wurtzite ZnO in P63mc by HSE06@PBE => calculated band gap 2.59 eV [experiment: band gap = 3.3 eV (298 K)]
CsCl-type CsI in Pm-3m by PBEsol => calculated band gap 3.82 eV [experiment: band gap = 6.4 eV (host lattice of activated phosphor)]
B2NP in P3m1 by HSE06@PBE => calculated band gap 1.06 eV
rock-salt sodium fluoride in Fm-3m, at 4.5 GPa by HSE06@PBE => calculated band gap 8.99 eV [experiment: NaF (Fm-3m) at ambient pressure: band gap = 11.5 eV (approximate)]
rock-salt yttrium arsenide, -3% (001) biaxial strain by optB86b-vdW => calculated band gap 0.00 eV
wurtzite boron phosphide in P6_3mc by HSE06@PBE => calculated band gap 1.67 eV [experiment: BP (phase not stated): band gap = 2.1 eV (approximate value)]
AlB2N2P in I-4m2 by HSE06@PBE => calculated band gap 1.91 eV
GeSiC2 in R3m, +1.6% (0001) biaxial strain by PBE0@PBE => calculated band gap 1.86 eV